{"formula": "(CH3)2NNH2* → CH3N(CH2)NH2* + H* on Rh(111) with 2.5 Me-amd per nm²", "case": "1.57 nm² cell, Me-amd: N,N'-dimethylacetamidinate", "xc": "optB88-vdW//rev-vdW-DF2", "remark": "the same calculation in rev-vdW-DF2 missed its lab check on clean surfaces' barriers; any barrier to entering the layer is left out", "energy of the transition state relative to the gas-phase reactant [eV]": -0.38}
{"formula": "amorphous InZnO_x (In/Zn = 1/5)", "case": "Zn atom (bonded to 4 O; 2.36 Å from the defect) at interstitial H (charge +1; as a hydroxyl; nearest metals Zn at 2.2 Å, Zn at 2.4 Å, Zn at 2.5 Å, Zn at 2.6 Å and Zn at 3.0 Å)", "xc": "LAK on r2SCAN geometries", "remark": "such values missed their lab check; a learned potential made the glass; includes a lasting rearrangement of the glass", "quadrupole coupling C_Q of ⁶⁷Zn [MHz]": 21.5}